Computed values

According to SOGGA, cubic UCo (#199) (remark: doubtful: it includes the strain energy of another functional's geometry) has a formation energy of -0.25 eV/atom. At the r²SCAN level, Pd2NiSiGe3 (Cm) shows a formation energy of -0.21 eV/atom. At the GGA-PBEsol level, cubic Y<sub>2</sub>PdGa (#225) shows a formation energy of -0.73 eV/atom. At the r²SCAN level, orthorhombic YGe<sub>3</sub> (#63) shows a formation energy of -0.48 eV/atom. At the r²SCAN level, tetragonal Ta<sub>3</sub>Se<sub>12</sub>I (#128) shows a formation energy of -0.61 eV/atom. At the HSE level, orthorhombic Ti<sub>2</sub>Cr<sub>2</sub>CuTe<sub>8</sub> (#44) shows a formation energy of -0.60 eV/atom. At the GGA-PBEsol level, orthorhombic BaIrIn<sub>2</sub> (#63) shows a formation energy of -0.39 eV/atom. According to SCAN, monoclinic PdCoNiAuIn<sub>6</sub> (#6) (remark: doubtful: it includes the strain energy of another functional's geometry) has a formation energy of -0.22 eV/atom.